Simulation summary

monoclinic ZnCd2Hg4STe6 (space group #8) was studied in Stillinger-Weber (force field), where its volume equals 31.6 Å^3/atom. Within MACE-MPA-0 (machine-learned potential), tetragonal ScTi2Fe3 (space group #123) is found to have a volume of 13.7 Å^3/atom.